DFT results

ZrS (P4/nmm); DFT (PBEsol); heat of formation: -1.6 eV/atom
YPdSn2 (P4/nmm); r2SCAN meta-GGA; heat of formation: -0.7 eV/atom
RbCrVCl6 (P-31m); r2SCAN meta-GGA; heat of formation: -1.7 eV/atom
Pb2LaTaO6 (R-3); SOGGA; heat of formation: -2.3 eV/atom
CaCdAs (C2/m); r2SCAN meta-GGA; heat of formation: -0.9 eV/atom
Al5PAs3Sb (C222), C2 order with 40% unlike pairs; PBEsol+D3(BJ); heat of formation: -0.3 eV/atom
Hg3Zn2Se2Te3 (Imm2); r2SCAN meta-GGA; heat of formation: -0.4 eV/atom
RuNi3Rh3Al (R3m); DFT (PBEsol); heat of formation: -0.1 eV/atom
Ni3CuIn2 (P3m1); BEEF-vdW (remark: doubtful: it includes the strain energy of another functional's geometry); heat of formation: 0.3 eV/atom
VNbTaO6 (P42nm), ferromagnetic order; r2SCAN meta-GGA; heat of formation: -2.9 eV/atom
PdAgSn4 (P4/mmm); r2SCAN meta-GGA; heat of formation: -0.1 eV/atom
C8H6S2 (P21/c); r2SCAN+rVV10; heat of formation: 0.0 eV/atom
ZrFeRhGa (F-43m); MACE-MPA-0 (machine-learned potential); heat of formation: -0.5 eV/atom
TaMo3SSe7 (Pm); PET-MAD-S 1.6 (machine-learned potential) (remark: doubtful: it includes the strain energy of another functional's geometry); heat of formation: -0.8 eV/atom
Ag5Al4 (I4/mmm); DFT (PBEsol); heat of formation: -0.1 eV/atom
Fe4Pt3Ag2 (C2/m); BEEF-vdW (remark: doubtful: it includes the strain energy of another functional's geometry); heat of formation: 0.1 eV/atom
Ti4IrNi3 (R-3m); DFT-LDA (remark: doubtful: it includes the strain energy of another functional's geometry); heat of formation: -0.5 eV/atom
NbHfSTe3 (P3m1); PET-OMat-S (machine-learned potential) (remark: doubtful: it includes the strain energy of another functional's geometry); heat of formation: -0.7 eV/atom
Ba2GeO4 (P21/c); DFT (PBEsol); heat of formation: -2.6 eV/atom
TiTa3B4 (Pmm2); DFT (PBEsol); heat of formation: -0.9 eV/atom
Sc5AsS4 (Immm); DFT (PBEsol); heat of formation: -1.9 eV/atom
Ag3CuCl8 (R-3m); DFT (PBEsol); heat of formation: -0.3 eV/atom
Co4Mn3Fe (Im-3m); DFT (PBEsol); heat of formation: 0.0 eV/atom
NaAu5Zn (I-4m2); r2SCAN+rVV10 (remark: doubtful: it includes the strain energy of another functional's geometry); heat of formation: -0.2 eV/atom
HfZr3P4 (P3m1); MS0 (remark: doubtful: it includes the strain energy of another functional's geometry); heat of formation: -1.4 eV/atom
Cu2ScIn5P4S4 (I-42m); HSE06 hybrid DFT; heat of formation: -0.6 eV/atom
Ti5CuNi2 (P4/mmm); r2SCAN meta-GGA; heat of formation: -0.1 eV/atom
ScB4As5 (I-4); r2SCAN meta-GGA; heat of formation: 0.0 eV/atom
BaSr3O4 (Cmmm); DFT (PBEsol); heat of formation: -2.7 eV/atom
ZrSiO4 (R-3m); r2SCAN meta-GGA; heat of formation: -2.6 eV/atom [lab value: ZrSiO4 (tetragonal, I41/amd): formation enthalpy = -1990 kJ/mol]
LiSmS2 (R-3m); r2SCAN meta-GGA; heat of formation: -1.9 eV/atom
Ca2LaPt2PdCd3 (Amm2); HSE06 hybrid DFT; heat of formation: -0.8 eV/atom